gaseous Mg(dmamp)2, dmamp: 1-dimethylamino-2-methyl-2-propoxo / PBE0-D3(BJ) / dipole moment 3.52 D / energy of the highest occupied molecular orbital -6.14 eV / theoretical ε_LUMO − ε_HOMO 5.76 eV / zero-point vibrational energy (ZPVE) 1050.3 kJ/mol / entropy at 298 K and standard pressure 617 J/(mol K) / harmonic vibrational frequency of the most intense IR band 3007 cm^-1
SiH3N(CH3)2 adsorbate on the Ni/Si-terminated NiSi(111) slab with a pre-existing Si adlayer of 2.6 atoms nm⁻², 1.16 nm² cell / RPBE//rev-vdW-DF2 (remark: the same calculation in rev-vdW-DF2 missed its lab check on clean surfaces) / energy of adsorption (negative = exothermic) 0.10 eV